{"compound": "O solute at the 52.2° asymmetric Σ75 (3 -4 0)/(2 -11 10) boundary in RuAl (CsCl structure)", "system": "lowest arrangement found, 4.5 solute atoms per nm²", "method": "DFT (r2SCAN)", "remark": "not checked against measurements; the solute changed the boundary's structure; a lower structure may exist", "mean energy change per solute atom on segregation from its lowest-energy site in bulk RuAl (negative if trapped) [eV]": -2.19}